DFT results

- hydroxylated monoclinic HfO2(001), with 7.6 bridging OH per nm², surface Hf atom (bonded to 6 O, and to O of the adsorbate; 1.1 Å below the adsorbate-free surface's top heavy atom) beside intact adsorbed RuO4, coverage 0.95 per nm²: r²SCAN ΔSCF on r²SCAN+rVV10 geometries (remark: its lab check passed, but had no case like this; less sure for a transition metal in a compound) Hf 4f7/2 binding energy shift relative to the substrate peak 0.12 eV, ΔBE_initial(Hf 4f7/2) vs. substrate peak 0.00 eV, final-state component of the Hf 4f7/2 CLS (referenced to the substrate line) 0.12 eV
- tetragonal SrTiO3 [I4/mcm], vanadium (V, which isn't a vacancy) on Ti's site, charge -1, spin 1, about C1 symmetry, nucleus: O with 1 Ti at 1.88 Å, 1 V at 1.99 Å and 3 Sr at 2.66 to 2.76 Å, 1.99 Å from the atom with the most spin, mean of 2 alike: r²SCAN on HSE06 geometries (remark: some of the distortion may be the host's own) ¹⁷O quadrupole coupling constant -1.10 MHz, Voronoi spin population of the atom 0.002 electrons
- clean Ir(111), band of the umbrella of CH3 bonded to Pt (the lower in wavenumber of 2 such; 2 modes per cell) at the reacting site after the step Pt(MeCp)Me3 → C9H15Pt* + H* (Pt(MeCp)Me3 dissociates at a C-H bond of the ring's methyl), 1.0 nm² cell: PBEsol (remark: such values missed their lab check in r2SCAN+rVV10; the product may have lower forms) ω_harm (intensity-weighted mean) 1179 cm^-1
- SiO2(101) (α-cristobalite, 4.9 single silanols/nm²), gain peak (mostly the symmetric C-H stretch of CH3 bonded to N) in the infrared difference spectrum (after less before, reacting groups only, field normal to the surface, 20 cm-1 line width) of the step O-H* + HfCp(NMe2)3 → O-Hf(NMe2)3* + CpH, 1.6 nm² cell: r²SCAN+rVV10 (remark: such values missed their lab check in r2SCAN+rVV10; the product may have lower forms) harmonic vibrational wavenumber ν̃ 2933 cm^-1